First-principles data

According to rev-vdW-DF2, the reaction cyclo[CH2CH2CH2CH2CH]* → cyclo[CH2CH2CH2CHCH]* + H* on Si-terminated Mo5Si3(110) has a TS C···H distance (bond cleavage) of 1.57 angstrom, an imaginary frequency of the transition state (magnitude, rigid slab) of 845 cm⁻¹, a q_Bader(ads) at the TS of -0.88 e and a zero-point energy contribution to the forward activation barrier of -0.17 eV. At the r2SCAN+rVV10 level, a cluster of 3 Nb atoms on α-cristobalite SiO2(101) with 4.9 surface F per nm² (most stable cluster geometry obtained, surface reaction not included) (remark: this method missed its lab check; a much lower form may have been missed; rests on an intact structure that is metastable against reacting with the surface; the flat form isn't level) shows an energy released per atom when isolated adatoms aggregate into the cluster (positive if exothermic) of 2.71 eV, an energy to remove one atom from the cluster as an isolated adatom of 4.12 eV, an energy per metal atom referenced to the bulk phase of the metal of 3.61 eV and a per-atom atomisation energy of the adsorbed cluster into gas-phase atoms, leaving the clean slab of 3.15 eV. At the rev-vdW-DF2 level, the reaction Ru(tmm)(CO)3(g) + 6 AlH3(N(CH3)3)(g) → RuAl6(s) + 6 N(CH3)3(g) + 4/3 CH3CHCH2(g) + 3 CO(g) + 8 H2(g) (tmm: trimethylenemethane) (remark: this method missed its lab check, putting depositions too far uphill) shows a ΔE_rxn (electronic) of -0.34 eV, a Δ_rG at 200 °C, p_i = 1 bar for every gas of -7.64 eV, a Δ_rG at 300 °C, p_i = 1 bar for every gas of -9.07 eV and a Δ_rG at 400 °C, p_i = 1 bar for every gas of -10.52 eV. At the r2SCAN + transition-state theory level, H_i defect in amorphous In-Sn-Zn oxide, cation ratio In:Sn:Zn = 4:1:1 (site-averaged) (remark: a learned potential made the glass; not checked against measurements) shows a log10(k/s⁻¹) for the lowest-barrier proton transfer between O atoms at 100 °C, q = +1 of 6.5 and a log10(k/s⁻¹) for the lowest-barrier proton transfer between O atoms at 250 °C, q = +1 of 8.3. According to r2SCAN+rVV10//rev-vdW-DF2, SiH2CH3 on Co/Si-terminated CoSi(100) with preadsorbed acac (2.6 nm⁻²) (1.56 nm² cell, acac: acetylacetonate) (remark: the same calculation in rev-vdW-DF2 missed its lab check on clean surfaces; the slab's lower magnetic state isn't used; the clean surface's cell may differ in width) has a change in adsorption energy relative to the clean surface (positive = weaker binding) of 1.36 eV. According to LAK on r2SCAN geometries, an O atom (bonded to 1 In, 1 Ga and 1 Zn; 2.75 Å from the defect) at interstitial H (charge +1; as a hydroxyl; nearest metals Zn at 2.3 Å, Zn at 2.4 Å, Ga at 2.8 Å, Zn at 3.1 Å and Ga at 3.2 Å) in amorphous In-Ga-Zn-O (In:Ga:Zn = 1:1:2) (remark: such values missed their lab check; a learned potential made the glass) has a C_Q (e²qQ/h) of ¹⁷O of 5.22 MHz. According to r2SCAN, a W-for-Al substitution in zinc blende aluminium antimonide (net charge: +1, number of unpaired electrons: 2) has a separation between the tungsten atom and each of its 4 nearest antimony atoms of 2.67 angstrom and a W–Sb bond-stretching force constant (4 nearest Sb neighbours) of 8.0 eV/Å². At the RPBE//r2SCAN+rVV10 level, the etch step (*Sb)2(*SbF)GaF → the surface without it + GaF(g) (GaF leaving; once the site has reacted with 1 F2) on clean GaSb(110) (A = 1.58 nm² per surface cell) (remark: not checked against measurements) shows a ΔE_r for forming the separated products of 0.85 eV and a product desorption energy of 0.37 eV. According to HSE06, interstitial O near the interfaces of the Si(001)/SiO2/HfO2 stack (0.9 Å into the amorphous HfO2 from interface 2, the first interface of SiO2 with HfO2, bonded to 1 Hf + 1 O + 1 Si at charge 0, bonded to 1 Hf + 2 Si at charge -2) (remark: one site in one model; one charge is only metastable; includes a wider rearrangement of the stack; the defect moves or rebonds away from this site; not converged with the cell's size; its depth differs with its charge; this method missed its lab check) has a 0/-2 trap level above the silicon valence band edge of -1.00 eV, a distance of the (0/-2) trap level below E_C of Si of 2.13 eV, a defect level (0/-2) above E_V of a-SiO2 of 2.50 eV, a CTL (0/-2) depth below the a-SiO2 CBM of 4.97 eV, a defect level (0/-2) above E_V of a-HfO2 of 2.19 eV and a CTL (0/-2) depth below the a-HfO2 CBM of 3.36 eV. At the RPBE//rev-vdW-DF2 level, RuCl2(CO)3 on the (0001) surface of ruthenium precovered with 3.9 C2H5 species per nm² (lateral cell area: 1.02 nm²) (remark: the same calculation in rev-vdW-DF2 missed its lab check on clean surfaces; an adsorbed state may be short-lived; it may split as it lands) shows a change in adsorption energy relative to the clean surface (positive = weaker binding) of 1.35 eV. According to r2SCAN+rVV10, the reaction O(surface) + 2 HBr(g) → 2 Br(surface) + H2O(g) on initially bare bixbyite Y2O3(111) surface after replacement of 6.2 O/nm² with Br (2 Br per O replaced) (A = 1.94 nm² per surface cell) (remark: not checked against measurements; a rebuilt layer, which a real surface needn't reach) has a mean ΔE_rxn from zero up to this coverage of -2.12 eV and an interval-averaged reaction energy (coverage from 4.6/nm² to the current coverage) of -0.62 eV. At the r2SCAN on r2SCAN+rVV10 geometries level, a surface Si atom (bonded to 3 C, and to C of the adsorbate; 0.1 Å above the adsorbate-free surface's top heavy atom) beside reacted SiMe3Cl (split into C2H6ClSi (on C and Si) and CH3 (on Si)) on bare (11-20) face of 4H-SiC (θ = 0.93 nm⁻²) (remark: other products may be lower) shows a Q_Bader of Si (ground state) of 2.76 e and a Bader charge on Si in the core-hole state, including the charge of the hole of 1.74 e. According to HSE06, Zn on In's site in bixbyite In2O3 (space group Ia-3) (on the In site with 6 O neighbours at a mean 2.19 Å, net spin 1 μB at charge 0 and 0 μB at charge -1, in a metastable form at charge 0) (remark: the same atoms are lower as another defect; such barriers missed their lab check, and real ones can be far lower) has a classical barrier for electron capture at charge state 0 (configuration-coordinate diagram) of 0.07 eV and a nonradiative electron capture barrier in the Marcus approximation, charge state 0 before capture of 0.27 eV. According to HSE06, Mn adatom on free-standing monolayer 2H-MoS2 (remark: such values missed their lab check) has a (+1/+2) double donor level above the valence band of -0.18 eV, a (+1/+2) double donor level below the conduction band of 2.41 eV, a vacuum-aligned ε(+2/+1) of -6.56 eV, a (0/+1) donor level above the valence band of 1.65 eV, a donor ionization energy (0/+1) of 0.57 eV and a vacuum-aligned ε(+1/0) of -4.72 eV. At the r2SCAN+rVV10//rev-vdW-DF2 level, the conversion of gaseous Mo(C6H6)2 + 6 NH3 into solid Mo and gaseous C6H6 + 6 HCN + 9 H2 (remark: this method missed its lab check, putting depositions too far uphill) shows a ΔE_rxn (electronic) of 12.79 eV, a Δ_rG at 200 °C, p_i = 1 bar for every gas of 4.74 eV, a Δ_rG at 300 °C, p_i = 1 bar for every gas of 3.49 eV and a Δ_rG at 400 °C, p_i = 1 bar for every gas of 2.23 eV. At the rev-vdW-DF2 level, an adatom of carbon on the Ti5Si3(0001) surface terminated by a mixed silicon–titanium layer (C at its most stable site, 2.1 atoms/nm²) shows a wavenumber ν̃ of the lowest of three localised carbon vibrations in a static lattice of 239 cm⁻¹, a C vib. freq. (fixed host, 2nd highest of 3 modes) of 657 cm⁻¹ and a C vibrational frequency (highest of three modes, frozen lattice) of 756 cm⁻¹. According to LDA, polar orthorhombic (Pca21) HfO2 with uncompensated vacancies on 3.12% of the O sites (clamped to the polar phase's (001) plane at +2% biaxial strain, in its own lowest orientation, Hf32O62 cell) (remark: not checked against measurements) has an energy relative to the polar orthorhombic Pca2_1 film of -6.3 meV per formula unit. According to DD-PBE0 on HSE06 geometries, the complex formed by a Mn-for-Ga substitution and interstitial N in wurtzite gallium mononitride (charge +1, spin 2, about Cs symmetry, nucleus: N with 1 N at 1.27 Å, 2 Ga at 2.01 Å and 1 Mn at 2.03 Å, part of the defect, 2.03 Å from the atom with the most spin) (remark: a state with opposed spins is lower; not HSE06's ground state) has an a_iso(¹⁴N) of 2.69 MHz, a ¹⁴N dipolar HFCC A_dip (A∥ = A_iso + 2A_dip) of 4.18 MHz, a ¹⁴N nuclear quadrupole coupling constant of -1.68 MHz and a net unpaired spin inside the atomic Voronoi polyhedron of 0.208 electrons. At the HSE06 on r2SCAN geometries level, an interstitial metal atom, Fe, in organosilicate low-k dielectric (SiCOH) with [CH3]/[Si] = 2/3 (charge state q = -1, electron chemical potential at midgap, average over the cells' most stable sites) (remark: not checked against measurements; the glass is a bond-switching model) shows an incorporation energy relative to an isolated Fe atom of 1.68 eV. According to PBEsol, GaN (wurtzite), Ca content 12.5% and Ge content 12.5% of cation sites (unstressed, one Ga36Ca6Ge6N48 SQS, uniform polarity inversion across the flat-layer hexagonal state) (remark: not checked against measurements) has an energy barrier to polarisation reversal, ΔE_b of 370.3 meV per formula unit, an energy of the polarization-reversed state with respect to the starting state, for a fixed dopant arrangement of -2.7 meV per formula unit and a spontaneous polarisation along c, taken as half the switched charge of 127.3 μC/cm2. At the r2SCAN on r2SCAN+rVV10 geometries level, a surface Zr atom (bonded to 6 O, and to Cl of the adsorbate; 1.6 Å below the adsorbate-free surface's top heavy atom; one of 2 alike) beside intact adsorbed BCl3 on hydroxylated monoclinic ZrO2(-111), with 4.5 bridging OH per nm² (coverage 0.75 per nm²) (remark: a bond of the surface opens) shows a Q_Bader of Zr (ground state) of 2.62 e, a Bader charge on Zr in the core-hole state, including the charge of the hole of 2.67 e and a max–min spread in initial-state Zr 3d5/2 chemical shifts among like atoms of 0.27 eV. According to RPBE, the Si vacancy on Si-terminated C40 NbSi2(10-11) (top atoms shifted to the lowest form found in the cut's own cell) (remark: the same calculation in r2SCAN missed its lab check on pure metals' adatoms; its lowest form is 2 × Si vacancy plus Si adatom; a lower path may exist; this form of the face wouldn't be stable in equilibrium) has an E_m∥, migration barrier in the [010] direction of 1.05 eV, a diffusion activation energy Q = E_f + E_m along [010], stoichiometric crystal at 300 °C of 1.36 eV, an energy barrier for migration parallel to [010] from the lowest metastable minimum on the path of 0.98 eV, a TS energy along [010] relative to the unreconstructed defect of 0.99 eV, a migration barrier perpendicular to [010] of 1.07 eV and a ΔE_f + ΔE_m for diffusive transport perpendicular to [010], stoichiometric crystal at 300 °C of 1.38 eV. According to r2SCAN on HSE06 geometries, Co at an interstitial site in zinc blende Si0.5Ge0.5 (space group F-43m, #216) (an ordered alloy, charge 0, spin 3/2, about Td symmetry, nucleus: Ge with 4 Si at 2.40 Å, 4.81 Å from the atom with the most spin, mean of 4 alike) has a net unpaired spin inside the atomic Voronoi polyhedron of 0.000 electrons. At the r2SCAN ΔSCF level, an added O atom (bonded to 2 Hf at 1.93 to 1.97 Å with an angle of 111°; 4.1 Å into the monoclinic HfO2(010) from the electrode's outer plane) at interstitial O (4.1 Å into the monoclinic HfO2(010) from the electrode's outer plane) in a stack of monoclinic HfO2(010) between TiN(001) electrodes (remark: atoms' shifts narrowly missed their lab check; one small model of the interface; the stack has a lower, rebuilt form; includes a wider rearrangement of the stack; atoms move off their sites; the shift's zero is unsure by a few tenths of an eV) shows a BE(O 1s) − mean BE(O 1s in defect-free monoclinic HfO2(010), 3–5.5 Å from the metal) of -1.30 eV. At the PBEsol on HSE06 geometries level, an O vacancy (charge +2; 1.7 Å into the amorphous Al2O3 from the interface; nearest its centre are O at 1.7 Å, Al at 1.8 Å and Al at 2.0 Å) in a stack of Al2O3 on the cation-terminated (001) face of In0.5Ga0.5As (remark: atoms' shifts narrowly missed their lab check; one small model of the interface; the alloy is an ordered stand-in) shows an initial-state O 1s core-electron binding energy shift (ΔCEBE) induced by the defect on one atom lying 3.4 Å from its centre, the lower in value of 2 classes at that radius of 0.47 eV, a defect-induced O 1s BE shift without final-state effects (one atom 3.4 Å from the defect center, higher signed value of the 2 site types there) of 0.64 eV, a defect-induced initial-state Al 2p core-level shift for one atom 3.6 Å from the defect center of 0.72 eV, a defect-induced initial-state O 1s core-level shift for one atom 3.6 Å from the defect center of 1.26 eV and a defect-induced initial-state O 1s core-level shift for one atom 3.7 Å from the defect center of 1.09 eV. According to r2SCAN+rVV10//rev-vdW-DF2, the fragmentation of adsorbed Ni(CO)2 into Ni(CO) and CO adspecies on Al-terminated Ni2Al3(10-11) (remark: the same calculation in rev-vdW-DF2 missed its lab check) has an activation barrier relative to the adsorbed reactant of 1.10 eV. At the r2SCAN level, a near-interface V_O–H defect in the m-HfO2(001)/a-SiO2 stack (0.6 angstroms inside the SiO2 (amorphous) from interface 1) (remark: one site in one model; a metastable level in HSE06; the passivant doesn't stay bonded at the defect; a nearby site is lower; a lower state of another sort isn't counted; includes a wider rearrangement of the stack; the same calculation in HSE06 missed its lab check) shows a thermodynamic transition level ε(+3/+2) referenced to the valence band maximum of monoclinic HfO2 of 3.48 eV. At the HSE06 level, Ga on Al's site next to N on O's site in α-Al2O3 (space group R-3c) (in its lowest form at each charge) (remark: not checked against measurements) shows an acceptor ionization energy (−1/0) of 2.71 eV, a rate of change with pressure of E_T − E_V for the (0/-1) level of 5 meV/GPa and a pressure coefficient of the energy separation from the (0/-1) level up to the CBM of 46 meV/GPa. According to CCSD(T)//ωB97X-D3(BJ), the gas-phase dissociative electron attachment e⁻ + TaMeCl4 → TaCl4 + CH3⁻ (remark: not checked against measurements) has a thermodynamic energy threshold E_thr at 0 K of 2.28 eV. At the r2SCAN-D4/SMD//B3LYP-D4 level, aqueous-phase Ge–H bond breaking by the NH2O⁻ ion in GeH(GeH3)2-H (a molecular model of germanium) (plus 3 explicit H2O, etchant conc. 1 M, proceeding associatively) (remark: this method missed its lab check) shows a Gibbs free energy of the reactant complex relative to the separated reactants at 25 °C of 22.3 kJ mol⁻¹, a Gibbs free energy change for forming the intermediate adduct from the separated reactants at 25 °C of 66.7 kJ mol⁻¹, a Gibbs free energy of TS2 (Ge–H cleavage and 2 H transfers) relative to the separated reactants at 25 °C of 108.0 kJ mol⁻¹ and a G(product complex) − G(separated reactants) at 25 °C of 25.1 kJ mol⁻¹. At the rev-vdW-DF2 level, subsurface nitrogen occupying an interstitial position in Si-terminated ZrSi2(021) (axes c < a < b, the most weakly bound atom of an adsorbed layer of 4.9 N atoms/nm² (3 per cell), with the others left on the surface, most stable site 2.58 to 5.16 Å deep) (remark: this method missed its lab check on pure metals) shows a ΔE vs. N(ads) of 1.97 eV. According to HSE06 on r2SCAN+rVV10 geometries, wurtzite AlN with Li on 4.17% of the cation sites and Hf on 8.33% of the cation sites (stress-free, one quasi-random Al42Hf4Li2N48 cell, lowest unconstrained path found for polarization reversal in 48 formula units) has a theoretical VBM–CBM gap (at the transition state) of 4.16 eV.